First-principles data

According to r2SCAN meta-GGA, Al₂SnSe [I4̄2d] has a calculated electronic band gap of 1.37 eV.
At the r2SCAN meta-GGA level, the (1 0 0) AuAl surface [Pnma] (15.5 Å thick layer) shows a calculated electronic band gap of 0.00 eV. As measured, bulk AuAl (phase not stated) has a band gap of 0 eV (metallic, no gap).
According to HSE06 hybrid DFT, the (1 0 1) Y₃PdCu₂ surface [P4/mmm] (9.8 Å thick layer) has a calculated electronic band gap of 0.00 eV.
At the PBE0 level, YAl2InN4 [C2/m] shows a calculated electronic band gap of 3.74 eV.
At the WC level, V₄Ga₃Si₅ [P1] shows a calculated electronic band gap of 0.00 eV.
At the TM level, KTiS2 [R3m] shows a calculated electronic band gap of 0.00 eV.
At the DFT-LDA level, MgCd₂STe₂ [Immm] shows a calculated electronic band gap of 0.00 eV.
According to HSE06 hybrid DFT, the (0 0 1) Au₂Ga₅ surface [C2/c] (7.4 Å thick layer) has a calculated electronic band gap of 0.00 eV.
According to SG4, the (112̄0) In₅Te₂Se₂S surface [R3m] (8.3 Å thick layer) has a calculated electronic band gap of 0.00 eV.
At the HSE06 hybrid DFT level, the (0 1 0) BaAg₂VS₄ surface [I222] (3.5 Å thick layer) shows a calculated electronic band gap of 2.11 eV.
According to HSE06 hybrid DFT, a (101) film of Sc5Cu4Al (about 13 Å thick ({510} on the underlying cubic axes), with Ag for the outermost Cu) has a calculated electronic band gap of 0.00 eV.
According to HSE06 hybrid DFT, the (0001) AsTe₂ surface [P3̄m1] (10.9 Å thick layer) has a calculated electronic band gap of 0.00 eV.